We ran GGA-PBEsol on the (11-20) NiCoSi4 surface (R-3m) (slab thickness = 3.8 Å) (remark: doubtful) and found that its density of states within about 0.2 eV of the Fermi level is 0.514 states/eV per atom.
We ran GGA-PBEsol on a (010) slab of Ta2O5 (tantalum(V) oxide) (thickness ~13 Å, Se replacing the outermost O atoms) and found that its density of states within about 0.2 eV of the Fermi level is 0.377 states/eV per atom.
We ran PW91 on NiMn2Si (I-4m2) (remark: doubtful) and found that its density of states within about 0.2 eV of the Fermi level is 0.798 states/eV per atom, its mean Fermi velocity is 1.786 10⁵ m/s, its spin polarisation near the Fermi level is 6.69 % and its largest spin moment on one atom is 1.639 μB.
When the (110) surface of PdNiGeSi (Pmm2) (9.4 Å film) is calculated with GGA-PBEsol, the density of states within about 0.2 eV of the Fermi level is 0.285 states/eV per atom.
When the (110) CrTiN2 surface (P4/mmm) (slab thickness = 4.2 Å) is calculated with GGA-PBE, the density of states within about 0.2 eV of the Fermi level is 0.404 states/eV per atom, the spin polarisation near the Fermi level is -5.95 % and the largest spin moment on one atom is 2.254 μB.
When a sheet of Fe2P2S3Se3 (Cm) (2 layers) is calculated with LDA, the density of states within about 0.2 eV of the Fermi level is 0.667 states/eV per atom, the spin polarisation near the Fermi level is -57.51 % and the largest spin moment on one atom is 3.173 μB.
When a (110) slab of Ir (iridium) (slab thickness = 12.2 Å) is calculated with GGA-PBEsol, the density of states within about 0.2 eV of the Fermi level is 1.254 states/eV per atom.
We ran GGA-PBE on the (0001) hcp aluminium surface (P63/mmc) (slab thickness = 11.7 Å) (remark: doubtful) and found that its density of states within about 0.2 eV of the Fermi level is 0.418 states/eV per atom.